Calculated properties

| crystal | space group | functional | atomic volume [Å³/atom] |
|---|---|---|---|
| Al3 C6 Mn4 Mo3 Sc2 | No. 189 | DFT (r2SCAN) | 11.9 |